Simulation summary

According to HSE, CaTlSbBr2Cl4 (C2) (-3% uniaxial strain along [001]) has a calculated energy band gap of 3.67 eV.
According to r²SCAN+D3(BJ), Ba2V2Se2OF2 (I4/mmm, No. 139) ([100] axis strained by +1.5%, remaining dimensions unchanged) (remark: not the ground state) has a magnetic moment per atom of 0.67 Bohr magnetons per atom.
According to AK13, NiAs-type BaO has a calculated energy band gap of 3.90 eV. In the lab, BaO (phase not stated) shows a band gap of 3.8 eV (123 to 303 K).
At the optB88-vdW level, MnP-type PdSi (Pnma) (-3% biaxial strain in the (001) plane, other dimensions held) shows a calculated energy band gap of 0.00 eV. In experiments on unstrained PdSi (B31, Pnma), the band gap is 0 eV (a metal, no gap).
At the HSE12s level, rhombohedral Sb (R-3m) (+1.5% biaxial strain in the (10-10) plane) shows a lowest q = 0 optical phonon frequency ν_opt (minus sign if imaginary) of 126.6 cm⁻¹.
At the r²SCAN level, CrFePt2 (I-4m2, No. 119) shows an average volume per atom of 14.2 Å^3/atom.
At the optB86b-vdW level, BiNbO4 (Cmc2_1, No. 36) shows an electron band mass of 0.91 m0.
At the MACE-MPA-0 (machine-learned potential) level, MnFeCo6B4 (Amm2, No. 38) shows a GH of 126.7 GPa, a polycrystalline Young's modulus (Hill) of 315.8 GPa, a maximum zone-centre vibrational frequency of the computational cell of 524.5 cm⁻¹, a formation energy referenced to the Fmm2 phases of MnCo3B2 and FeCo3B2 of 4.006 meV atom⁻¹, an isotropic Poisson ratio (VRH) of 0.246 and a polycrystalline longitudinal elastic wave velocity vl of 6.827 km s⁻¹.
At the PET-MAD-S 1.6 (machine-learned potential) level, Sr3SSe2 (P-3m1) shows a lowest q = 0 optical phonon frequency ν_opt (minus sign if imaginary) of 78.95 cm⁻¹, a lattice thermal conductivity (κxx + κyy + κzz)/3 at 300 K of 7.019 W/(m·K), an in-plane (⊥ c) lattice thermal conductivity at 300 K of 7.292 W/(m·K), a phonon thermal conductivity along the c-axis at 300 K of 6.475 W/(m·K) and an average κL at 300 K (isotopically pure) of 7.190 W/(m·K).
At the SOGGA level, CaZrIr2 (P4/mmm) (-4.5% biaxial strain in the (001) plane, other dimensions held) shows a density of electronic states g(E) within roughly 0.2 eV on either side of the Fermi level of 0.326 states/eV per atom, an E(ε) − E(0) of 84.30 meV atom⁻¹ and an average of the two in-plane principal stresses (tension taken as positive) of -17.69 GPa.
According to DFT-LDA, LuH2Cl (R-3m, No. 166) has an electron band mass of 0.66 m0.
According to SG4, SrAuH3 (R3m, No. 160) (remark: without LO-TO splitting) has a maximum zone-center phonon frequency (no LO-TO splitting) of 1659 cm⁻¹.
At the HSE level, Au3In (P63/mmc) shows a calculated energy band gap of 0.00 eV.
According to MACE-MPA-0+D3(BJ) (machine-learned potential), InAlTe3 (P21/m) has a lowest q = 0 optical phonon frequency ν_opt (minus sign if imaginary) of 27.23 cm⁻¹.
According to PET-OMAD-S (machine-learned potential), YIn2AlN4 (I-4, No. 82) has a bulk modulus K of 139 GPa.
At the PBEsol+DMFT level, LaMn2Si2 (I4/mmm, No. 139) shows a maximum long-time d-shell magnetic moment in the paramagnetic phase of 1.933 Bohr magnetons and a largest instantaneous d-electron local moment of 2.627 Bohr magnetons.
According to HSE06+D3(BJ), SmYO2Br2 (Imma, No. 74) has a maximum local spin moment of 4.905 Bohr magnetons.
At the GGA-PBEsol level, Al7PAs4Sb2 (R3m, No. 160) shows an electron band mass of 0.34 m0.
At the GGA-PBEsol level, Sn3SeTe2 (Immm, No. 71) shows an average volume per atom of 29.5 Å^3/atom.
At the r²SCAN+D3(BJ) level, CsMnAs (P4/nmm, No. 129) (remark: not the ground state; doubtful: it relaxed to a cell whose proportions differ from the given one's by over 8%) shows an enthalpy of formation of -0.55 eV/atom.
At the PBEsol+D3(BJ) level, Zn3PCl2I (Pm, No. 6) shows an average volume per atom of 24.4 Å^3/atom.
According to GGA-PBEsol, ZnAl4Sb4S (R3m, No. 160) has a lowest q = 0 optical phonon frequency ν_opt (minus sign if imaginary) of 36.84 cm⁻¹.
At the GGA-PBEsol level, V2MoMn (P4/mmm, No. 123) shows a volumetric mass density of 8.201 g/cm^3, an avg. NN distance rNN of 2.533 Å and a mean separation ⟨d⟩ between manganese and its 8 closest neighbors of 2.513 Å.
According to HSE, MnP-type NiGe ((010) in-plane biaxial strain of +1.6%, no out-of-plane cell relaxation) has a lowest q = 0 optical phonon frequency ν_opt (minus sign if imaginary) of 105.3 cm⁻¹.
At the r²SCAN level, chalcopyrite CdSnAs2 shows an enthalpy of formation of -0.21 eV/atom. Experiment gives it a formation enthalpy of -60.7 kJ/mol.
At the TM level, ScZrRhCu (F-43m) (at 6 GPa) shows an average volume per atom of 16.4 Å^3/atom.
At the HSE06+D3(BJ) level, TiSnPtS6 (R3, No. 146) (at 8 GPa) shows a calculated energy band gap of 0.45 eV.
According to MACE-MPA-0 (machine-learned potential), MgY3N (Pm-3m, No. 221) has an enthalpy of formation of -0.74 eV/atom.
At the AM05 level, B20 PtAl (P213) (+3.6% uniaxial strain along [111], other dimensions held) shows a density of electronic states g(E) within roughly 0.2 eV on either side of the Fermi level of 0.217 states/eV per atom, an E(ε) − E(0) of 16.26 meV atom⁻¹ and a uniaxial stress (tension positive) of 9.771 GPa.
According to DFT-LDA, ordered SnS0.8Se0.2 (R-3m, No. 166) has a lowest q = 0 optical phonon frequency ν_opt (minus sign if imaginary) of -31.25 cm⁻¹.
According to RPA@r²SCAN, TaVPt2Al2 (P-4m2, No. 115) has a formation energy referenced to the F-43m phases of TaPtAl and VPtAl of 25.41 meV atom⁻¹.
At the PBEsol on HSE06 bands + SOC level, wurtzite BP (ε_biax = -2% in the (0001) plane) shows a μh (300 K, perpendicular to the strained plane) of 1608 cm² V⁻¹ s⁻¹. In experiments on unstrained BP (zincblende, F-43m), the hole mobility is 500 cm²/(V s) (300 K, heavy holes).